Simulation summary

Mo self-adatom at a close-packed step on Mo(110), Ni impurities filling alternate edge positions | transition-state theory on PBEsol (remark: the same calculation in r2SCAN+rVV10 missed its lab check on barriers; the adatom is metastable, as it's lower once it enters or rearranges the surface; the added element's arrangement is assumed) | single-path hop rate of a step-attached adatom along the step foot at 25 °C: 9.0 s⁻¹ | single-path hop rate of a step-attached adatom along the step foot at 100 °C: 1900 s⁻¹ | single-path hop rate of a step-attached adatom along the step foot at 250 °C: 860000 s⁻¹ | single-path hop rate of a step-attached adatom along the step foot at 400 °C: 2.5e+07 s⁻¹
single Cu adatom at a close-packed step on Cu(100) | transition-state theory on PBEsol with r2SCAN+rVV10's prefactor (remark: the same calculation in r2SCAN+rVV10 missed its lab check on barriers) | single-path hop rate of a step-attached adatom along the step foot at 25 °C: 1.1e+06 s⁻¹ | single-path hop rate of a step-attached adatom along the step foot at 100 °C: 2.2e+07 s⁻¹ | single-path hop rate of a step-attached adatom along the step foot at 250 °C: 7e+08 s⁻¹ | single-path hop rate of a step-attached adatom along the step foot at 400 °C: 4.8e+09 s⁻¹
single Ru adatom at a square-microfacet (A-type) step on Ru(0001) with Sb occupying every third site along its edge | transition-state theory on RPBE with PBEsol's prefactor (remark: the same calculation in r2SCAN+rVV10 missed its lab check on barriers; the adatom is metastable, as it's lower once it enters or rearranges the surface; functionals disagree on its spin; the added element's arrangement is assumed) | single-path hop rate of a step-attached adatom along the step foot at 25 °C: 8.9e-12 s⁻¹ | single-path hop rate of a step-attached adatom along the step foot at 100 °C: 5.6e-07 s⁻¹ | single-path hop rate of a step-attached adatom along the step foot at 250 °C: 0.17 s⁻¹ | single-path hop rate of a step-attached adatom along the step foot at 400 °C: 180 s⁻¹
a single Ir adatom at an A step (with a square microfacet), with Si in every second site of its edge, of Ir(111) | transition-state theory on PBEsol with r2SCAN+rVV10's prefactor (remark: the same calculation in r2SCAN+rVV10 missed its lab check on barriers; the added element's arrangement is assumed) | single-path hop rate of a step-attached adatom along the step foot at 25 °C: 1.6e-10 s⁻¹ | single-path hop rate of a step-attached adatom along the step foot at 100 °C: 4.7e-06 s⁻¹ | single-path hop rate of a step-attached adatom along the step foot at 250 °C: 0.61 s⁻¹ | single-path hop rate of a step-attached adatom along the step foot at 400 °C: 410 s⁻¹
Ir/Rh(111) (single adatom, B step, triangular microfacet) | transition-state theory on RPBE with PBEsol's prefactor (remark: the same calculation in r2SCAN+rVV10 missed its lab check on barriers; the adatom is metastable, as it's lower once it enters or rearranges the surface) | single-path hop rate of a step-attached adatom along the step foot at 25 °C: 0.52 s⁻¹ | single-path hop rate of a step-attached adatom along the step foot at 100 °C: 170 s⁻¹ | single-path hop rate of a step-attached adatom along the step foot at 250 °C: 120000 s⁻¹ | single-path hop rate of a step-attached adatom along the step foot at 400 °C: 4.5e+06 s⁻¹
stepped Ta(110) surface with a single Rh adatom at a close-packed step | transition-state theory on PBEsol (remark: the same calculation in r2SCAN+rVV10 missed its lab check on barriers) | single-path hop rate of a step-attached adatom along the step foot at 25 °C: 410 s⁻¹ | single-path hop rate of a step-attached adatom along the step foot at 100 °C: 37000 s⁻¹ | single-path hop rate of a step-attached adatom along the step foot at 250 °C: 6.2e+06 s⁻¹ | single-path hop rate of a step-attached adatom along the step foot at 400 °C: 1.1e+08 s⁻¹
single Au adatom at a type-A step edge (square microfacet) of Al(111) | transition-state theory on r2SCAN+rVV10 (remark: this method missed its lab check on barriers) | single-path hop rate of a step-attached adatom along the step foot at 25 °C: 6200 s⁻¹ | single-path hop rate of a step-attached adatom along the step foot at 100 °C: 330000 s⁻¹ | single-path hop rate of a step-attached adatom along the step foot at 250 °C: 3.1e+07 s⁻¹ | single-path hop rate of a step-attached adatom along the step foot at 400 °C: 3.8e+08 s⁻¹
single Ru adatom at a type-A step edge (square microfacet) of Ag(111) | transition-state theory on RPBE with r2SCAN+rVV10's prefactor (remark: the same calculation in r2SCAN+rVV10 missed its lab check on barriers; the adatom is metastable, as it's lower once it enters or rearranges the surface) | single-path hop rate of a step-attached adatom along the step foot at 25 °C: 410000 s⁻¹ | single-path hop rate of a step-attached adatom along the step foot at 100 °C: 1e+07 s⁻¹ | single-path hop rate of a step-attached adatom along the step foot at 250 °C: 3.9e+08 s⁻¹ | single-path hop rate of a step-attached adatom along the step foot at 400 °C: 3e+09 s⁻¹
a single Mo adatom at a B step (with a triangular microfacet) of Pt(111) | transition-state theory on r2SCAN+rVV10 with PBEsol's prefactor (remark: this method missed its lab check on barriers; the adatom is metastable, as it's lower once it enters or rearranges the surface; the slab's magnetism may be an artefact) | single-path hop rate of a step-attached adatom along the step foot at 25 °C: 37 s⁻¹ | single-path hop rate of a step-attached adatom along the step foot at 100 °C: 5700 s⁻¹ | single-path hop rate of a step-attached adatom along the step foot at 250 °C: 1.7e+06 s⁻¹ | single-path hop rate of a step-attached adatom along the step foot at 400 °C: 4.2e+07 s⁻¹
Cu/Co(0001) (single adatom, B step, triangular microfacet) | transition-state theory on RPBE (remark: the same calculation in r2SCAN+rVV10 missed its lab check on barriers) | single-path hop rate of a step-attached adatom along the step foot at 25 °C: 2.2e+07 s⁻¹ | single-path hop rate of a step-attached adatom along the step foot at 100 °C: 2.2e+08 s⁻¹ | single-path hop rate of a step-attached adatom along the step foot at 250 °C: 2.9e+09 s⁻¹ | single-path hop rate of a step-attached adatom along the step foot at 400 °C: 1.2e+10 s⁻¹